Computed values

cubic LaH2, temperature: 300
functional: Boltzmann equation in PET-MAD, on a structure that the potential relaxed and DFT didn't
remark: without scattering by electrons; metallic, and in good metals electrons carry most of the heat; the lattice part leaves out scattering by electrons, so may be too high
directionally averaged lattice contribution to the thermal conductivity at 300 K (MLFF + BTE): 14.53 W/mK
BTE-calculated κ_latt in the direction of easiest heat flow at 300 K (ML interatomic potential): 14.53 W/mK
lowest directional lattice thermal conductivity at 300 K from the Boltzmann transport equation with a machine-learning interatomic potential: 14.53 W/mK
ratio of largest to smallest principal lattice thermal conductivity at 300 K from the phonon Boltzmann equation with a machine-learnt potential: 1.00
direction-averaged LTC in the isotopically pure limit at 300 K (MLP-based phonon BTE): 14.53 W/mK
phonon thermal conductivity along a at 300 K from the BTE with MLIP force constants: 14.53 W/mK